formula; space group; theory; net magnetic moment μ [μ_B/atom]
CsBiOF4; Pmma, #51; r2SCAN meta-GGA; 0.00
Mg2FeRuO6; R3, #146; r2SCAN meta-GGA; 0.20
CrCo6Ga; Fm-3m, #225; r2SCAN meta-GGA; 0.67
Ni3Fe2O6; C2/m, #12; r²SCAN+U; 0.00
Sc4Si3; P-31m, #162; r2SCAN meta-GGA; 0.00
AgSc2O2(PO4); P42/mcm, #132; r²SCAN+rVV10; 0.00
MgNb2N4; R-3m, #166; r2SCAN meta-GGA; 0.00
MgWAg2; P4/nmm, #129; r2SCAN meta-GGA; 0.00